DFT results

amorphous multicomponent oxide with In, Ga and Zn cations in a mole ratio of 3:2:1, O atom (bonded to 2 In and 2 Ga; 3.39 Å from the defect) at interstitial H (charge -1; as a hydroxyl; nearest metals Zn at 2.4 Å, Ga at 2.4 Å, Ga at 2.5 Å, Ga at 2.7 Å and In at 2.9 Å) by r2SCAN meta-GGA (remark: such values missed their lab check; a learned potential made the glass; metals trap two of the electrons, and in HSE06 such forms are almost never as stable as charge +1; includes a lasting rearrangement of the glass) => quadrupole coupling C_Q of ¹⁷O -3.01 MHz, field-gradient asymmetry η 0.25